Calculated properties

With r2SCAN meta-GGA, we obtain for CsPaB2O6 in #31 a formation energy of -3.00 eV/atom. With r2SCAN + spin-orbit coupling, we obtain for Tl2CeSb2S6 in C2/m a valence spin splitting of 0.00 meV, a valence spin splitting coefficient α of 0.00 eV Å, a conduction spin splitting of 0.00 meV and a conduction spin splitting coefficient α of 0.00 eV Å. With r2SCAN meta-GGA, we obtain for Na4PbS4 in #114 a volume of 24.2 Å³/atom. With r2SCAN+rVV10 shifted to the HSE06 gap, we obtain for Bi2AlS4I in #12 a calculated onset above band gap of 0.08 eV, an onset of direct absorption at 10 per μm of 2.97 eV, a direct absorption at 589 nm of 0.00 per μm and an efficiency of an ideal solar cell 0.5 μm thick by direct absorption of 14.6 %. Calculations on Ac2MgRhO6 in #14 with r2SCAN meta-GGA yield a sizes of spin moments (with spin-orbit coupling, Rh) of 0.51 μB and a net spin moment (with spin-orbit coupling) of 0.98 μB per formula unit. Calculations on Ti2CrNiRh2Al2 in #115 with r2SCAN meta-GGA yield a site moments (Ti) of -0.28 μB, a site moments (Cr) of 2.27 μB, a site moments (Ni) of -0.53 μB and a site moments (Al) of -0.03 μB. With HSE06 hybrid DFT, we obtain for Cu2NiSnO4 in #10 a calculated least direct gap of 2.09 eV and a calculated band gap with spin-orbit coupling of 2.01 eV. With r2SCAN+rVV10, we obtain for FrTlO in #12 a nearest neighbours (Tl–O) of 2.32 Å and a nearest neighbours (Fr–O) of 3.02 Å. With r2SCAN+rVV10, we obtain for Ag2GeSiTe4 in Fmm2 a bulk modulus of 40 GPa. Calculations on V5Ir4Pd in #123 with r2SCAN + spin-orbit coupling yield a magnetic anisotropy constant of 0.40 MJ/m³ and a magnetic anisotropy energy of 0.17 meV per magnetic atom. Calculations on CsFeAlH6 in #149 with r2SCAN meta-GGA yield an energy above hull of 0.0 meV/atom, a cohesive energy of 2.77 eV/atom and a density of 3.49 g/cm³. Calculations on CeYGeCl2 in #156 with r2SCAN+rVV10 yield a field gradient Vzz (Y) of 2.44 ×10²¹ V/m², a field gradient's asymmetry (Y) of 0.00, a field gradient Vzz (Ge) of -0.82 ×10²¹ V/m², a field gradient's asymmetry (Ge) of 0.04, a quadrupole coupling size (Ge) of 3.87 MHz and a highest NQR line (Ge) of 0.646 MHz.